PBEsol+DMFT gives V8W (I4/mmm) a largest lasting moment of a d shell in the paramagnet of 0.317 μB, a largest instantaneous moment of a d shell of 1.919 μB and a mass enhancement of the quasiparticles of 1.307. PBEsol+DMFT predicts that a neutral vacancy on the Ni sublattice (VNi) (next to 11 Ni and 1 Si) in Ni8Si (I4/mmm) (27-atom simulation cell) has a largest lasting moment of a d shell in the paramagnet of 0.249 μB and a largest instantaneous moment of a d shell of 1.030 μB. PBEsol+DMFT predicts that the (1 1 1) surface plane of Rb2NbCl6 (Fm-3m) (23.0 Å thick film) has a largest lasting moment of a d shell in the paramagnet of 0.920 μB and a largest instantaneous moment of a d shell of 1.592 μB. PBEsol+DMFT predicts that a substitutional Ni impurity at the Si site (NiSi) (site 4 of 6) in Ru5Co3Ge2Si6 (P4mm) (Ni doping level: 16.7%) has a largest lasting moment of a d shell in the paramagnet of 0.407 μB and a largest instantaneous moment of a d shell of 1.478 μB. PBEsol+DMFT predicts that a substitutional Mn impurity at the Cr site (MnCr) in RbMgCrF6 (P312) (1 in every 6 substituted) has a largest lasting moment of a d shell in the paramagnet of 3.918 μB and a largest instantaneous moment of a d shell of 3.959 μB. PBEsol+DMFT predicts that D019 MoCo3 (P63/mmc) has a largest lasting moment of a d shell in the paramagnet of 0.255 μB and a largest instantaneous moment of a d shell of 1.770 μB. PBEsol+DMFT gives the neutral N self-interstitial (N_i) in Ti2CrCN2 (I4mm) (30-atom simulation cell) (remark: not the ground state) a largest lasting moment of a d shell in the paramagnet of 2.235 μB and a largest instantaneous moment of a d shell of 2.683 μB. PBEsol+DMFT gives a substitutional vanadium impurity at the Mn site in Mn2Rh3Sb (P-3m1) (1 in every 12 substituted) a largest lasting moment of a d shell in the paramagnet of 3.963 μB and a largest instantaneous moment of a d shell of 4.059 μB. PBEsol+DMFT predicts that Ti3InN (Pm-3m) has a largest lasting moment of a d shell in the paramagnet of 0.273 μB and a largest instantaneous moment of a d shell of 1.615 μB. PBEsol+DMFT predicts that a substitutional Nb impurity at the Te site (NbTe) (3-fold site) in digallium pentatelluride (I4/m) (1 in every 20 substituted) has a largest lasting moment of a d shell in the paramagnet of 0.775 μB and a largest instantaneous moment of a d shell of 1.827 μB. PBEsol+DMFT predicts that FeRhCu2 (I-4m2) has a largest lasting moment of a d shell in the paramagnet of 2.539 μB and a largest instantaneous moment of a d shell of 2.757 μB. PBEsol+DMFT gives CoPTe (Pmn21) a largest lasting moment of a d shell in the paramagnet of 0.039 μB, a largest instantaneous moment of a d shell of 1.323 μB and a mass enhancement of the quasiparticles of 1.167. PBEsol+DMFT predicts that a two-dimensional structure of NbTi2Sn2S10 (C2/m) (N = 2 layers) has a largest lasting moment of a d shell in the paramagnet of 0.155 μB, a largest instantaneous moment of a d shell of 1.653 μB and a mass enhancement of the quasiparticles of 1.100. PBEsol+DMFT predicts that CrMnSe4 (P2/m) has a largest lasting moment of a d shell in the paramagnet of 3.082 μB and a largest instantaneous moment of a d shell of 3.328 μB. PBEsol+DMFT predicts that a neutral Mn-on-Zn antisite (MnZn) (6-fold site) in MnZn2WO6 (R3) (40-atom simulation cell) (remark: not the ground state) has a largest lasting moment of a d shell in the paramagnet of 4.812 μB and a largest instantaneous moment of a d shell of 4.831 μB. PBEsol+DMFT gives LuSc3Ni2Ga2 (I4mm) a largest lasting moment of a d shell in the paramagnet of 0.093 μB, a largest instantaneous moment of a d shell of 1.027 μB and a mass enhancement of the quasiparticles of 1.127. PBEsol+DMFT predicts that Ti3Sb (Pm-3m) has a largest lasting moment of a d shell in the paramagnet of 0.346 μB, a largest instantaneous moment of a d shell of 1.692 μB and a mass enhancement of the quasiparticles of 1.357. PBEsol+DMFT gives MgTi2O4 (I41/amd) a largest lasting moment of a d shell in the paramagnet of 0.391 μB and a largest instantaneous moment of a d shell of 1.347 μB. PBEsol+DMFT predicts that TiNiPt2Al2 (Pm) has a largest lasting moment of a d shell in the paramagnet of 0.284 μB, a largest instantaneous moment of a d shell of 1.612 μB and a mass enhancement of the quasiparticles of 1.227. PBEsol+DMFT predicts that Ag substituting for Rh (5-fold site) in La2MnRh3Sb4 (C222) (1 in 9) has a largest lasting moment of a d shell in the paramagnet of 3.546 μB and a largest instantaneous moment of a d shell of 3.685 μB. PBEsol+DMFT gives the (1 1 0) surface plane of HfCrRuAl (F-43m) (6.6 Å thick film) a largest lasting moment of a d shell in the paramagnet of 3.846 μB and a largest instantaneous moment of a d shell of 4.016 μB. PBEsol+DMFT gives a substitutional Re impurity at the Mn site (ReMn) (12-fold site) in Mn23C6 (Fm-3m) (1 in every 23 substituted) a largest lasting moment of a d shell in the paramagnet of 1.270 μB and a largest instantaneous moment of a d shell of 2.478 μB. PBEsol+DMFT predicts that the (110) surface of CrMn2Si (Fm-3m) (5.9 Å film) has a largest lasting moment of a d shell in the paramagnet of 1.275 μB, a largest instantaneous moment of a d shell of 2.358 μB and a mass enhancement of the quasiparticles of 2.248. PBEsol+DMFT predicts that TaMn2Co3 (Cmmm) has a largest lasting moment of a d shell in the paramagnet of 3.476 μB and a largest instantaneous moment of a d shell of 3.644 μB. PBEsol+DMFT gives molybdenum(IV) oxide (Fm-3m) a largest lasting moment of a d shell in the paramagnet of 1.875 μB and a largest instantaneous moment of a d shell of 2.197 μB. PBEsol+DMFT predicts that the (1 1 0) surface plane of Rh2NiGe (Fm-3m) (4.2 Å thick film) has a largest lasting moment of a d shell in the paramagnet of 0.616 μB, a largest instantaneous moment of a d shell of 1.209 μB and a mass enhancement of the quasiparticles of 1.971. PBEsol+DMFT predicts that the (1 1 0) surface plane of LiTaRuSi (F-43m) (6.4 Å thick film) has a largest lasting moment of a d shell in the paramagnet of 0.104 μB, a largest instantaneous moment of a d shell of 1.474 μB and a mass enhancement of the quasiparticles of 1.042. PBEsol+DMFT predicts that a substitutional Nb impurity at the Zr site (NbZr) (next to 6 S) in Zr2Sn3S7Se3 (P1) (1 in every 4 substituted) has a largest lasting moment of a d shell in the paramagnet of 0.552 μB and a largest instantaneous moment of a d shell of 1.671 μB. PBEsol+DMFT predicts that a substitutional Re impurity at the Co site (ReCo) in CsCl-type cobalt monosilicide (Pm-3m) (1 in every 16 substituted) has a largest lasting moment of a d shell in the paramagnet of 0.419 μB and a largest instantaneous moment of a d shell of 1.339 μB. PBEsol+DMFT predicts that a substitutional Ni impurity at the Ir site (NiIr) (next to 12 Ir) in RuIr (P-6m2) (Ni doping level: 25%) has a largest lasting moment of a d shell in the paramagnet of 0.139 μB and a largest instantaneous moment of a d shell of 1.586 μB. PBEsol+DMFT gives the (10-10) surface plane of Ta2RuN3 (P-62m) (8.9 Å thick film) a largest lasting moment of a d shell in the paramagnet of 0.212 μB, a largest instantaneous moment of a d shell of 1.567 μB and a mass enhancement of the quasiparticles of 1.156. PBEsol+DMFT predicts that a neutral vacancy on the Al sublattice (VAl) (14-fold site) in Rh2CoAl3 (P4/mmm) (24-atom simulation cell) has a largest lasting moment of a d shell in the paramagnet of 0.113 μB and a largest instantaneous moment of a d shell of 1.364 μB.